Relaxed structures from a DFT study of an ordered monolayer of the silanetriol C7H10O3Si (O-H* + R-Si(OH)3 → O-Si(OH)2R* + H2O, R = benzyl) on α-quartz SiO2(0001) with 9.7 geminal silanols per nm²

They can include metastable forms, forms that only their symmetry keeps from distorting, and reference structures, such as a clean host or a free molecule. Many lattices were held, and may come from another functional. Learned potentials proposed many of the starting structures, and made any amorphous part.

A slab (14 C, 24 H, 28 O and 12 Si atoms), relaxed in rev-vdW-DF2 with the first 16 atoms held:
78
Lattice="-8.2789 -1.5933 0 0.9199 -4.7798 0 0 0 36" pbc="T T F"
H -7.355 -5.67 1.009
O -7.06 -4.745 1
H -3.676 -2.483 1.009
O -3.381 -1.558 1
H -5.324 -4.774 1.192
H -1.645 -1.588 1.192
O -4.417 -4.506 1.441
O -0.738 -1.32 1.441
Si -3.253 -5.405 2.098
Si 0.427 -2.218 2.098
O -2.282 -4.266 2.697
O -6.881 -2.673 2.697
O 0.051 -3.242 3.291
O -4.549 -1.649 3.291
Si -1.215 -4.04 3.89
Si -5.814 -2.447 3.89
O -5.315 -3.877 4.483
O -1.618 -0.671 4.512
O -1.939 -3.21 5.096
O -6.502 -1.629 5.121
Si -5.643 -4.896 5.71
Si -1.962 -1.711 5.721
O -7.116 -4.646 6.338
O -3.427 -1.404 6.351
O -4.566 -4.66 6.909
O -0.873 -1.554 6.919
Si -3.247 -5.356 7.546
Si 0.432 -2.265 7.564
O -2.295 -4.198 8.188
O -6.894 -2.71 8.211
O -4.56 -1.598 8.749
O 0.118 -3.342 8.758
Si -1.127 -4.211 9.334
Si -5.776 -2.472 9.369
O -1.537 -0.976 9.632
O -5.087 -3.852 9.906
H -5.566 -4.701 10.08
H -2.218 -1.468 10.161
O -6.422 -1.621 10.608
O -1.626 -3.596 10.766
H -0.633 -1.119 11.104
H -4.393 -3.744 11.422
O -3.265 -1.08 11.735
H -7.605 -4.328 12.025
O -0.14 -1.132 11.969
Si -2.33 -4.266 12.127
Si -7.219 -1.594 12.087
O -6.787 -4.834 12.238
H -3.614 -1.881 12.2
O -3.848 -3.64 12.254
H -5.593 -2.915 13.315
H -1.179 -2.651 13.429
C -6.107 -1.966 13.523
H -5.351 -1.161 13.506
C -1.415 -3.712 13.645
H -0.451 -4.245 13.669
H -3.591 -2.308 14.64
H -7.572 -3.99 14.669
C -6.716 -2.021 14.905
C -2.067 -3.804 15.004
C -7.418 -3.151 15.35
C -3.149 -2.99 15.37
H -5 -4.882 15.493
H -1.578 -0.493 15.715
C -5.563 -5.762 15.815
C -1.511 -4.643 15.977
C -7.864 -3.242 16.67
C -3.649 -3.007 16.673
H -4.489 -2.359 16.933
H -0.124 -2.542 16.993
C -5.998 -5.855 17.137
C -2.001 -4.657 17.283
C -3.071 -3.835 17.637
C -7.609 -2.206 17.572
H -5.789 -5.034 17.827
H -2.458 -0.536 18.022
H -7.948 -2.282 18.608
H -3.456 -3.838 18.661

A slab (14 C, 24 H, 28 O and 12 Si atoms), relaxed in rev-vdW-DF2 with the first 16 atoms held:
78
Lattice="-8.2789 -1.5933 0 0.9199 -4.7798 0 0 0 36" pbc="T T F"
H -7.355 -5.67 1.009
O -7.06 -4.745 1
H -3.676 -2.483 1.009
O -3.381 -1.558 1
H -5.324 -4.774 1.192
H -1.645 -1.588 1.192
O -4.417 -4.506 1.441
O -0.738 -1.32 1.441
Si -3.253 -5.405 2.098
Si 0.427 -2.218 2.098
O -2.282 -4.266 2.697
O -6.881 -2.673 2.697
O 0.051 -3.242 3.291
O -4.549 -1.649 3.291
Si -1.215 -4.04 3.89
Si -5.814 -2.447 3.89
O -5.315 -3.871 4.495
O -1.615 -0.674 4.504
O -1.926 -3.21 5.102
O -6.52 -1.626 5.109
Si -5.642 -4.9 5.715
Si -1.977 -1.706 5.713
O -7.122 -4.64 6.339
O -3.439 -1.397 6.334
O -4.565 -4.687 6.91
O -0.906 -1.534 6.937
Si -7.838 -3.824 7.547
Si -3.265 -5.401 7.567
O -2.316 -4.257 8.233
O -6.925 -2.632 8.169
O -4.522 -1.724 8.711
O 0.001 -3.216 8.767
H -1.465 -1.513 8.937
Si -5.762 -2.566 9.331
Si -1.153 -4.193 9.392
O -5.249 -4.085 9.689
O -1.495 -0.912 9.703
H -5.926 -4.547 10.268
O -6.257 -1.902 10.716
O -1.649 -3.63 10.818
H -4.394 -3.858 11.199
H -0.786 -1.277 11.302
O -6.912 -4.986 11.61
H -7.599 -4.37 11.979
H -3.752 -1.751 12.034
Si -7.249 -1.682 12.022
O -3.97 -3.64 12.071
O -0.135 -1.252 12.052
Si -2.41 -4.17 12.211
O -3.182 -1.006 12.323
H -5.662 -2.778 13.408
H -4.566 -5.808 13.511
H -1.423 -2.363 13.462
C -6.231 -1.841 13.563
H -0.57 -3.902 13.714
C -1.57 -3.428 13.686
H -7.744 -3.815 14.745
H -3.729 -2.073 14.71
C -6.854 -1.854 14.938
C -2.21 -3.572 15.045
C -7.57 -2.964 15.407
C -3.3 -2.776 15.427
H -5.116 -4.711 15.488
H -0.794 -5.051 15.719
C -5.694 -5.576 15.823
C -1.649 -4.432 15.997
C -3.802 -2.83 16.729
C 0.256 -1.429 16.726
H -4.647 -2.195 17.005
C -6.141 -5.632 17.145
H -0.296 -2.309 17.065
C -2.14 -4.479 17.302
C -7.763 -1.967 17.603
C -3.217 -3.675 17.674
H -5.931 -4.796 17.814
H -1.673 -5.152 18.026
H -8.112 -2.013 18.638
H -3.601 -3.705 18.697

A slab (14 C, 24 H, 28 O and 12 Si atoms), relaxed in rev-vdW-DF2 with the first 16 atoms held:
78
Lattice="-8.2789 -1.5933 0 0.9199 -4.7798 0 0 0 36" pbc="T T F"
H -7.355 -5.67 1.009
O -7.06 -4.745 1
H -3.676 -2.483 1.009
O -3.381 -1.558 1
H -5.324 -4.774 1.192
H -1.645 -1.588 1.192
O -4.417 -4.506 1.441
O -0.738 -1.32 1.441
Si -3.253 -5.405 2.098
Si 0.427 -2.218 2.098
O -2.282 -4.266 2.697
O -6.881 -2.673 2.697
O 0.051 -3.242 3.291
O -4.549 -1.649 3.291
Si -1.215 -4.04 3.89
Si -5.814 -2.447 3.89
O -5.332 -3.877 4.488
O -1.608 -0.675 4.501
O -1.914 -3.215 5.108
O -6.519 -1.627 5.114
Si -5.647 -4.897 5.717
Si -1.937 -1.708 5.716
O -3.416 -1.436 6.323
O -7.097 -4.642 6.398
O -4.54 -4.679 6.881
O -0.865 -1.539 6.927
Si -3.252 -5.418 7.517
Si 0.421 -2.262 7.604
O -2.315 -4.34 8.245
O -6.947 -2.766 8.357
O -4.601 -1.725 8.667
O -0.007 -3.332 8.778
Si -1.5 -3.581 9.428
Si -6.04 -1.965 9.438
H -3.143 -2.044 9.373
H -6.757 -5.211 9.568
O -5.778 -5.278 9.68
O -2.197 -2.129 9.661
O -1.41 -4.292 10.858
O -5.686 -2.618 10.865
H -2.783 -2.385 11.584
H -4.184 -5.33 11.76
O -0.347 -0.76 11.94
H -7.012 -5.496 12.058
H 0.038 -1.661 12.092
O -7.003 -4.514 12.2
O -4.23 -4.451 12.179
Si -5.63 -3.598 12.209
Si -1.947 -0.408 12.198
O -2.904 -1.735 12.305
H -2.335 -3.794 13.636
H -0.667 -3.253 13.624
H -6.618 -1.892 13.623
H -4.861 -1.79 13.621
C -1.294 -4.154 13.718
C -5.699 -2.501 13.708
H -3.985 -4.45 14.708
H -3.064 -1.825 14.743
C -1.076 -4.754 15.09
C -5.665 -3.137 15.081
C -4.692 -4.077 15.452
C -2.543 -1.207 15.476
H 0.039 -3.038 15.782
H -7.332 -1.963 15.799
C -0.399 -4 16.06
C -6.564 -2.695 16.063
C -4.601 -4.535 16.767
C -2.446 -1.652 16.796
H -3.829 -5.26 17.03
H -2.89 -2.61 17.071
C -0.308 -4.439 17.381
C -6.47 -3.144 17.381
C -5.483 -4.062 17.74
C -1.799 -0.875 17.757
H 0.212 -3.817 18.114
H -7.176 -2.765 18.124
H -5.402 -4.416 18.772
H -1.735 -1.223 18.792

A slab (14 C, 28 H, 40 O and 17 Si atoms), relaxed in rev-vdW-DF2 with the first 24 atoms held:
99
Lattice="-8.2789 -1.5933 0 5.5193 -6.3731 0 0 0 36" pbc="T T F"
H -2.756 -7.263 1.009
O -2.461 -6.338 1
H 0.924 -4.077 1.009
O 1.218 -3.152 1
H -3.676 -2.483 1.009
O -3.381 -1.558 1
H -0.725 -6.367 1.192
H -5.324 -4.774 1.192
H -1.645 -1.588 1.192
O 0.182 -6.099 1.441
O -4.417 -4.506 1.441
O -0.738 -1.32 1.441
Si 1.347 -6.998 2.098
Si -3.253 -5.405 2.098
Si 0.427 -2.218 2.098
O 2.318 -5.86 2.697
O -2.282 -4.266 2.697
O -6.881 -2.673 2.697
O -3.629 -6.429 3.291
O 0.051 -3.242 3.291
O -4.549 -1.649 3.291
Si 3.385 -5.634 3.89
Si -1.215 -4.04 3.89
Si -5.814 -2.447 3.89
O -0.743 -5.477 4.491
O -5.285 -3.854 4.513
O -1.64 -0.686 4.489
O 2.693 -4.784 5.107
O -1.888 -3.227 5.124
O -6.552 -1.637 5.096
Si -1.08 -6.508 5.707
Si 2.668 -3.283 5.742
Si -1.968 -1.716 5.707
O -3.476 -1.522 6.28
O -2.544 -6.267 6.37
O 1.207 -2.966 6.385
O 0.021 -6.315 6.885
O -4.521 -4.678 6.946
O -0.893 -1.467 6.906
Si 1.354 -7.023 7.471
Si -3.218 -5.415 7.588
Si 0.446 -2.117 7.554
O 2.393 -5.865 7.933
O -2.158 -4.349 8.203
O -6.896 -2.54 8.198
O -4.503 -1.613 8.743
O -3.656 -6.382 8.835
O 0.078 -3.095 8.796
Si 3.288 -5.608 9.27
Si -1.044 -4.112 9.373
Si -5.781 -2.389 9.389
O -0.149 -5.417 9.796
O -5.278 -3.813 9.993
H 2.511 -3.095 9.982
O -1.762 -0.629 9.974
H -0.526 -6.24 10.216
H 1.4 -4.958 10.252
O 2.371 -4.703 10.306
O -6.343 -1.443 10.616
H -2.439 -1.059 10.581
O -1.73 -3.503 10.695
H -0.549 -1.052 11.096
H -4.414 -4.346 11.383
O -3.253 -1.806 11.822
O 0.028 -1.196 11.893
O -3.767 -4.473 12.128
Si -2.578 -3.323 12.07
Si -7.102 -1.647 12.112
H -2.884 -6.023 12.275
O -2.091 -6.538 12.563
H -3.358 -1.271 12.636
H -5.321 -3.029 13.097
H -0.614 -2.968 13.449
C -5.949 -2.205 13.466
C -1.617 -3.37 13.659
H -5.285 -1.354 13.704
H -1.519 -4.42 13.979
H -1.505 -0.663 13.978
H 1.918 -3.153 14.336
C -6.665 -2.643 14.719
C -2.325 -2.532 14.694
C -2.199 -1.131 14.683
C 1.499 -2.413 15.028
H -1.596 -7.014 15.39
C 2.612 -6.717 15.595
H 2.737 -5.63 15.58
C -3.178 -3.118 15.642
C -7.196 -1.708 15.62
H -3.298 -4.206 15.652
C 0.879 -2.831 16.207
H 0.793 -3.899 16.425
C -3.754 -0.941 16.532
C -3.883 -2.332 16.554
C -7.809 -2.123 16.802
C 0.364 -1.89 17.101
H 1.206 -6.701 17.242
H -4.556 -2.808 17.272
H -2.697 -7.753 17.492
H -0.126 -2.215 18.021

A slab (14 C, 28 H, 40 O and 17 Si atoms), relaxed in rev-vdW-DF2 with the first 24 atoms held:
99
Lattice="-12.8783 0 0 0.9199 -4.7798 0 0 0 36" pbc="T T F"
O -7.061 -4.745 1
H -11.955 -4.077 1.009
O -11.66 -3.152 1
H -3.676 -2.483 1.009
O -3.381 -1.558 1
H -8.275 -0.89 1.009
H -5.324 -4.774 1.192
H -9.924 -3.181 1.192
H -1.645 -1.588 1.192
O -4.417 -4.506 1.441
O -9.017 -2.913 1.441
O -0.738 -1.32 1.441
Si -7.852 -3.812 2.098
Si 0.427 -2.218 2.098
Si -4.173 -0.625 2.098
O -2.282 -4.266 2.697
O -6.881 -2.673 2.697
O -11.481 -1.08 2.697
O 0.051 -3.242 3.291
O -4.549 -1.649 3.291
O -9.148 -0.056 3.291
Si -1.215 -4.04 3.89
Si -5.814 -2.447 3.89
Si -10.414 -0.854 3.89
O -5.356 -3.873 4.518
O -9.882 -2.261 4.506
O -1.627 -0.693 4.472
O -1.927 -3.238 5.1
O -6.537 -1.622 5.105
O -11.091 -0.006 5.118
Si -10.195 -3.28 5.741
Si -1.993 -1.727 5.676
Si -6.596 -0.127 5.736
O -3.504 -1.504 6.227
O -11.671 -2.971 6.35
O -7.117 -4.672 6.452
O -4.563 -4.7 6.906
O -9.096 -3.067 6.935
O -0.935 -1.519 6.892
Si 0.416 -2.159 7.522
Si -4.142 -0.64 7.451
Si -7.834 -3.814 7.647
O -2.148 -4.314 7.939
O -11.566 -0.947 8.136
O -6.784 -2.761 8.326
O 0.082 -3.182 8.743
O -4.441 -1.614 8.72
O -8.329 -4.768 8.874
Si -1.165 -4.102 9.225
Si -5.575 -2.544 9.405
Si -10.547 -0.811 9.399
O -4.732 -3.889 9.848
O -9.941 -2.277 9.866
O -1.445 -0.649 9.885
H -1.868 -1.538 10.011
H -10.579 -2.953 10.206
H -3.009 -3.47 10.322
O -2.044 -3.227 10.336
H -5.189 -4.543 10.429
O -11.257 -0.076 10.691
O -6.127 -1.789 10.763
H -8.972 -2.167 11.171
O -12.167 -2.361 11.568
H -0.214 -2.653 11.672
O -6.704 -4.058 11.822
O -8.485 -1.986 12.036
H -7.34 -4.741 12.117
Si -6.898 -2.442 12.088
Si -11.847 -0.816 12.086
H -0.313 -4.595 12.28
H -2.608 -1.72 12.432
H -9.831 -1.325 12.998
C -0.467 -0.148 12.991
O -10.645 -0.806 13.205
C -2.111 -2.027 13.357
H 0.757 -4.072 13.613
H -5.143 -1.656 13.64
H -3.404 -3.735 13.653
C -6.226 -1.858 13.728
C -1.018 -1.28 13.825
C -2.561 -3.156 14.045
H -6.699 -0.885 13.966
H -8.465 -3.443 14.191
C -6.474 -2.856 14.845
C -7.665 -3.596 14.922
C -0.415 -1.672 15.03
C -1.943 -3.544 15.235
H -12.437 -1.105 15.406
C -0.877 -2.788 15.731
H -2.285 -4.434 15.77
C -5.493 -3.082 15.821
H -4.564 -2.507 15.79
C -7.852 -4.558 15.917
H -9.697 -0.359 15.928
H -0.39 -3.081 16.664
C -5.679 -4.04 16.82
C -7.775 -0.012 16.866
H -4.892 -4.207 17.561
H -7.908 -0.783 17.629

A slab (14 C, 28 H, 40 O and 17 Si atoms), relaxed in rev-vdW-DF2 with the first 24 atoms held:
99
Lattice="-8.2789 -1.5933 0 5.5193 -6.3731 0 0 0 36" pbc="T T F"
H -2.756 -7.263 1.009
O -2.461 -6.338 1
H 0.924 -4.077 1.009
O 1.218 -3.152 1
H -3.676 -2.483 1.009
O -3.381 -1.558 1
H -0.725 -6.367 1.192
H -5.324 -4.774 1.192
H -1.645 -1.588 1.192
O 0.182 -6.099 1.441
O -4.417 -4.506 1.441
O -0.738 -1.32 1.441
Si 1.347 -6.998 2.098
Si -3.253 -5.405 2.098
Si 0.427 -2.218 2.098
O 2.318 -5.86 2.697
O -2.282 -4.266 2.697
O -6.881 -2.673 2.697
O -3.629 -6.429 3.291
O 0.051 -3.242 3.291
O -4.549 -1.649 3.291
Si 3.385 -5.634 3.89
Si -1.215 -4.04 3.89
Si -5.814 -2.447 3.89
O -0.715 -5.466 4.485
O -5.345 -3.883 4.491
O -1.616 -0.673 4.508
O 2.664 -4.819 5.106
O -1.908 -3.199 5.111
O -6.487 -1.634 5.125
Si -1.041 -6.496 5.703
Si 2.615 -3.315 5.717
Si -1.925 -1.696 5.739
O -2.546 -6.3 6.283
O 1.165 -3.082 6.407
O -3.384 -1.395 6.401
O 0.036 -6.247 6.9
O -4.544 -4.69 6.878
O -0.816 -1.494 6.918
Si 1.378 -6.891 7.55
Si -3.226 -5.415 7.467
Si 0.472 -2.212 7.604
O -2.157 -4.299 7.959
O 2.329 -5.712 8.159
O -6.755 -2.72 8.205
O -3.565 -6.345 8.76
O -4.531 -1.467 8.812
O 0.036 -3.169 8.859
Si 3.463 -5.62 9.338
Si -1.276 -4.023 9.296
Si -5.683 -2.44 9.407
O -1.427 -0.704 9.722
O -4.826 -3.756 9.898
H -1.967 -1.522 9.929
O -0.689 -5.36 10.039
H -1.139 -6.226 10.166
H -3.17 -3.348 10.304
O -2.194 -3.129 10.334
H -5.244 -4.426 10.488
O 2.911 -4.864 10.683
O -6.455 -1.715 10.658
H -0.716 -0.661 11.221
H 0.148 -4.966 11.475
O -3.414 -0.691 11.992
Si 2.255 -5.422 12.125
O -0.342 -0.604 12.146
O 0.755 -4.741 12.231
Si -6.981 -2.276 12.16
H 1.183 -2.995 12.311
O 1.822 -2.237 12.281
H -2.677 -1.21 12.368
H -0.849 -6.53 13.23
H 4.262 -5.194 13.492
H -5.171 -1.413 13.514
C -6.259 -1.219 13.509
C 3.211 -4.904 13.634
H 3.158 -3.807 13.724
H -1.609 -0.953 14.695
C 2.621 -5.595 14.842
C -6.846 -1.463 14.876
H -2.224 -5.878 15.026
H -6.044 -3.46 15.061
C -2.447 -0.493 15.23
H 1.195 -4.027 15.264
C -2.067 -6.839 15.526
C -6.637 -2.678 15.546
C 1.573 -5.008 15.567
C -3.03 -1.158 16.31
H -2.66 -2.145 16.6
C 1 -5.667 16.655
C -2.585 -7.047 16.805
C -7.152 -2.89 16.825
C 1.452 -6.934 17.03
H 0.181 -5.195 17.205
H -3.169 -6.259 17.288
H 1.308 -2.25 17.33
C -7.888 -1.886 17.462
H -4.532 -1.083 17.869
H -0.02 -0.459 18.46
